r²SCAN run on half-Heusler SnIrNb, (331) surface plane (remark: may be polar) finished: surface energy per unit area = 2.2 J m-2
r²SCAN run on ordered In0.5Ga0.5As (Pmc21, orthorhombic), (010) surface plane finished: surface energy per unit area = 0.5 J m-2
r²SCAN run on RhScTe (P63mc, hexagonal), (11-22) surface plane finished: surface energy per unit area = 0.9 J m-2
r²SCAN+rVV10 run on As4S3 (Pnma), (100) surface finished: surface energy per unit area = 0.2 J m-2
r²SCAN run on PtRh2Ge3 (Pnma, orthorhombic), (301) surface plane finished: surface energy per unit area = 1.6 J m-2
r²SCAN run on Al4Ga3SbAs4P2 (Imm2, orthorhombic), (100) surface plane finished: surface energy per unit area = 0.8 J m-2
r²SCAN run on In2SrO4 (Pnma, orthorhombic), (100) surface plane finished: surface energy per unit area = 1.2 J m-2
r²SCAN+rVV10 run on CdAlBS4 (I-4), (211) surface finished: surface energy per unit area = 0.7 J m-2
r²SCAN run on Sr3LaZr4AsO11 (P21), (100) surface finished: surface energy per unit area = 1.2 J m-2
r²SCAN+rVV10 run on WTeSe (R3m, rhombohedral), (11-20) surface plane finished: surface energy per unit area = 1.2 J m-2
r²SCAN run on Be2BO3F (R-3c, rhombohedral), (0001) surface plane (remark: may be polar) finished: surface energy per unit area = 2.0 J m-2
r²SCAN+rVV10 run on SnBa3O (Imma, orthorhombic), (001) surface plane finished: surface energy per unit area = 0.7 J m-2
r²SCAN run on Zn3Ni (Cm, monoclinic), (111) surface plane, non-spin-polarized finished: surface energy per unit area = 1.4 J m-2
r²SCAN run on Ta6MoN7 (P-6), (11-20) surface finished: surface energy per unit area = 2.9 J m-2
r²SCAN run on Ta2Ti (P42/mnm, tetragonal), (211) surface plane finished: surface energy per unit area = 2.5 J m-2
r²SCAN run on Ti5Ge4 (Pnma), (101) surface finished: surface energy per unit area = 1.7 J m-2
r²SCAN+rVV10 run on PbBr2 (Pca21, orthorhombic), (111) surface plane finished: surface energy per unit area = 0.3 J m-2
r²SCAN run on β-W-type InNb3, (321) surface plane finished: surface energy per unit area = 2.1 J m-2
r²SCAN run on CoHfSi (Pnma, orthorhombic), (201) surface plane finished: surface energy per unit area = 2.4 J m-2
r²SCAN run on ordered In0.5Ga0.5F2 (Pnma, orthorhombic), (010) surface plane (remark: may be polar) finished: surface energy per unit area = 0.9 J m-2
r²SCAN+rVV10 run on Bi4PtRh3BaK (P-1, triclinic), (001) surface plane finished: surface energy per unit area = 0.8 J m-2
r²SCAN run on CaLa3Hf2Ru2O12 (P1), (110) surface finished: surface energy per unit area = 1.4 J m-2
r²SCAN run on ThCu2As2 (P-3m1), (01-12) surface finished: surface energy per unit area = 0.7 J m-2
r²SCAN run on Tl3Pd5 (C2/c, monoclinic), (20-1) surface plane finished: surface energy per unit area = 1.0 J m-2
r²SCAN run on Fe2NiO4 (Imma, orthorhombic), (120) surface plane finished: surface energy per unit area = 1.2 J m-2
r²SCAN+rVV10 run on VO5As (P21/c, monoclinic), (110) surface plane finished: surface energy per unit area = 0.6 J m-2
r²SCAN+rVV10 run on CdMgSr3Sb2Te2 (P2/m, monoclinic), (10-2) surface plane finished: surface energy per unit area = 0.6 J m-2
r²SCAN run on Pt2RhCr2 (I4/mmm, tetragonal), (001) surface plane finished: surface energy per unit area = 1.5 J m-2
r²SCAN run on PtYAs (P63/mmc, hexagonal), (11-28) surface plane finished: surface energy per unit area = 1.1 J m-2
PBEsol run on C49 TiSi2, (150) surface plane finished: surface energy per unit area = 2.0 J m-2
r²SCAN+rVV10 run on InSbS4 (P2/m, monoclinic), (101) surface plane (remark: may be polar) finished: surface energy per unit area = 0.4 J m-2
r²SCAN run on CaGe2O5 (Pbam, orthorhombic), (111) surface plane finished: surface energy per unit area = 1.3 J m-2